| Formula | Symmetry | Functional | Result |
|---|---|---|---|
| AgAu7Ga2Sb2 | I4/mmm | r²SCAN | density of states at the Fermi level with spin-orbit coupling 0.38 per eV per atom |
| Rb5KO3 | P2/m | r2SCAN+rVV10 | ΔE_hull 7 meV atom⁻¹; cohesive energy of the solid 2.65 eV/atom; density ρ 3.90 g/cc |
| NaOH | Pbcm | r2SCAN shifted to the HSE06 gap | direct absorption onset at α = 1 μm⁻¹ 5.44 eV; calculated blueshift of the absorption onset from the bandgap 0.06 eV; direct absorption onset at α = 10 μm⁻¹ 6.54 eV; α at 589 nm (direct transitions only) 0.00 per μm; ideal solar cell efficiency for a 0.5 μm thick absorber with direct absorption only 0.0 % |
| SrAu2In | P63/mmc | r²SCAN | density of states at the Fermi level with spin-orbit coupling 0.41 per eV per atom |
| NH4InCl3 | P1 | r2SCAN+rVV10 | formation energy -0.89 eV/atom |
| Lu2Cu(SO4)2(TeO3)2 | P-1 | r2SCAN+U | occupation n_5s per Te atom 1.4; occupied Te 5s band centre relative to the VBM -8.10 eV; occupation n_5p per Te atom 1.9; occupied Te 5p band centre relative to the VBM -4.08 eV; occupation n_3p per S atom 1.2; occupied S 3p band centre relative to the VBM -6.29 eV |
| ScAgGa | C2/m | r²SCAN | V/N 18.6 Å³/atom |
| HfTi2Ni3PdAs4 | Pm | r²SCAN | occupation n_5d per Hf atom 3.2; centroid of the occupied Hf 5d PDOS (EF = 0) -3.30 eV; occupation n_3d per Ti atom 2.9; centroid of the occupied Ti 3d PDOS (EF = 0) -2.38 eV; occupation n_3d per Ni atom 8.9; centroid of the occupied Ni 3d PDOS (EF = 0) -2.35 eV |
| Y2W2O9 | P21/c | r²SCAN | valence-band separation Ev1 − Ev2 0.00 eV |
| CaMg2Ti2O7 | Imm2 | r²SCAN | effective mass of electrons 2.30 mₑ |
| Mn2CrV3(PO4)6 | P1 | HSE | calculated smallest direct band-gap energy Eg,dir 1.78 eV |
| Pt5Cu6Zn | Immm | r²SCAN | avg. Im ε_inter for λ from 800 to 2500 nm 38 |
| Ho6FeSb2 | P-62m | r2SCAN+rVV10 | Ho 5d projected DOS at the Fermi level (states/eV per Ho atom) 0.95; Fe 3d projected DOS at the Fermi level (states/eV per Fe atom) 0.44; Sb 5s projected DOS at the Fermi level (states/eV per Sb atom) 0.012; Sb 5p projected DOS at the Fermi level (states/eV per Sb atom) 0.12 |
| Fr3MgH5 | I4/mcm | r2SCAN+rVV10 shifted to the HSE06 gap | ordinary index no at 589 nm (E ⊥ c) 1.84; c-axis refractive index at 589 nm 1.85 |
| Zr2GaC | R3m | r²SCAN | g(EF) 0.28 per eV per atom |
| V6WMn2 | C2/m | r²SCAN | CIELAB lightness 82; CIELAB red-green coordinate a* -1; CIE b* 2; C* (CIELAB color) 2 |
| Zn2FeTeO6 | P1 | r2SCAN+U | mean net atomic charge of Zn from Bader analysis 1.37 e; mean net atomic charge of Fe from Bader analysis 1.53 e; mean net atomic charge of Te from Bader analysis 3.40 e; mean net atomic charge of O from Bader analysis -1.28 e |
| CsKNi2Cl8 | R-3 | r2SCAN+U+rVV10 | formation energy -1.15 eV/atom |
| BaPtS2 | Cmcm | r2SCAN+rVV10 | EFG Vzz (Ba) -13.2 ×10²¹ V/m²; quadrupole asymmetry parameter for barium 0.75; unsigned quadrupole coupling constant (QCC) of Ba 75.1 MHz; highest Ba NQR frequency 40.9 MHz; EFG Vzz (S) -13.6 ×10²¹ V/m²; quadrupole asymmetry parameter for sulfur 0.11 |
| SrCa7Mg5 | Imm2 | r²SCAN | V/N 35.4 Å³/atom |
| SrBi2Ta2O9 | Cmc21 | r2SCAN+rVV10 | unsigned quadrupole coupling constant (QCC) of Bi 454 MHz; highest Bi NQR frequency 74.8 MHz; EFG Vzz (Ta) 5.50 ×10²¹ V/m²; quadrupole asymmetry parameter for tantalum 0.87; unsigned quadrupole coupling constant (QCC) of Ta 421 MHz; highest Ta NQR frequency 83.0 MHz |
| Fe2Co5Ni | I4/mmm | r²SCAN | mean Fe Bader volume 10.5 Å3; mean Co Bader volume 11.2 Å3; mean Ni Bader volume 11.4 Å3 |
| Pd6AuSn | C2/m | r²SCAN | ρλ along the worst axis 12.0 ×10⁻¹⁶ Ω m² |
| Hf2Rh5Sb | Pbam | HSE | calculated band gap 0.00 eV |